DFT results

compound; space group; system; functional; remark; result
Zn4Ba3Si4; C2/m; point defect Cd_Zn (4-fold site), 1 out of 12; HSE12s; -; DOS within ~0.4 eV of EF 0.244 states/eV per atom
AlCrTaC(11-20) surface; P-6m2; 7.4 Å thick; DFT (LDA); doubtful: it includes the strain energy of another functional's geometry; specific surface energy 3.10 J m-2
Al3GaAsSb3; P3m1; -; DFT (PBEsol); -; enthalpy of formation -0.14 eV atom⁻¹
RhPt2Al3; P4/mmm; -; v2-sregTM; -; calculated VBM–CBM gap 0.00 eV
HgP2(11-20) surface; Cm; 8.3 Å thick; HISS+SOC; -; calculated VBM–CBM gap 0.00 eV
GaAl3P4; Amm2; neutral Al vacancy (site 2 of 2), 32-atom cell; hybrid DFT (HSE06); doubtful: the moment doesn't fit the electron count, so bands are partly filled on this k-mesh; "calculated max. energy gap near EF 0.991 eV; calculated E_gap (HOMO-LUMO) 0.000 eV; total spin moment ms of the cell 2 μB; highest spin moment of any atom 0.331 μB"
CrGe2F6; P-1; two-dimensional (2D) nanosheet, thickness of 2 layers; LDA+U; -; E_vac − E_VBM 5.23 eV
SnSSe; P3m1; point defect P_Se (site 4 of 4), 8.33% P-doped; r2SCAN+D3(BJ); doubtful: the moment doesn't fit the electron count, so bands are partly filled on this k-mesh; "total spin moment ms of the cell 0.751 μB; highest spin moment of any atom 0.117 μB"
AgW7(010) surface; Cmmm; 8.9 Å thick; hybrid DFT (HSE06); -; E_vac − EF 4.75 eV
Cu2LiKCl4(001) surface; I222; 4.0 Å thick; rev-vdW-DF2; doubtful: the result may owe much to the strain of another method's geometry; EA 2.93 eV
La2FeSnO6; R-3; (11-20) surface, 8.7 Å film; r2SCAN+rVV10; not the ground state; magnetization M 0.47 μB/atom
Pt3SnSSe7; P3m1; neutral point defect O_i, 48-atom simulation cell, with respect to the elemental phases; rVV10; -; formation energy E_f -0.63 eV
Al3Ga4ZnSr2; P-4m2; neutral point defect V_Ga (site 1 of 3), 30-atom supercell; DFT (r2SCAN); -; DOS within ~0.4 eV of EF 0.273 states/eV per atom
Nb2PdTeSe5; Cm; -; PET-OMat-S (machine-learned potential); doubtful: it includes the strain energy of another functional's geometry; ΔE_mix vs. C2/m PdNb2Se6 and C2/m PdNb2Te6 -4.031 meV atom⁻¹
Ni4Y2GeAs3; P-4m2; neutral point defect V_Ni (site 1 of 3), 30-atom supercell; DFT (r2SCAN); -; DOS within ~0.4 eV of EF 0.463 states/eV per atom
FeCuSe2; P-42m; point defect Cd_Cu (6-fold site), 1 out of 8; DFT (r2SCAN); -; "total spin moment ms of the cell 0.909 μB; highest spin moment of any atom 3.466 μB"
Cu2LaMg6; P4/mmm; point defect Ca_Mg (site 2 of 3), 1 out of 24; r2SCAN+SOC; -; DOS within ~0.4 eV of EF 0.521 states/eV per atom
NbBSe; R-3m; -; LDA (VWN); doubtful; DOS within ~0.4 eV of EF 0.203 states/eV per atom
RuPS(100) surface; P2_1/c; 10.7 Å thick; DFT (PBEsol); -; calculated VBM–CBM gap 0.45 eV
Al2CuIr2MnZr2; P-4m2; point defect Pt_Ir (site 1 of 2), 1 out of 8; SG4; -; DOS within ~0.4 eV of EF 0.496 states/eV per atom
Mg6Y2Zr; P6/mmm; -; PET-OMat-S (machine-learned potential); -; "arithmetic mean of the Voigt and Reuss shear moduli 27.43 GPa; E_VRH 67.83 GPa; second-order elastic constant C11 93.73 GPa; second-order elastic constant C12 21.77 GPa; second-order elastic constant C13 23.18 GPa; second-order elastic constant C33 66.77 GPa"
Sn5Cd4GeO16; P-1; neutral point defect V_O (site 7 of 8), 26-atom supercell; DFT (r2SCAN); -; "calculated max. energy gap near EF 0.641 eV; calculated E_gap (HOMO-LUMO) 0.378 eV"
Sc2S(10-10) surface; P6_3/mmc; 14.8 Å thick; mBEEF; doubtful: it includes the strain energy of another functional's geometry; specific surface energy 1.25 J m-2
Ga2Al2NP3; Cm; (010) surface, 5.5 Å film; PET-OMAD-S+D3(BJ) (machine-learned potential); -; specific surface energy 1.27 J m-2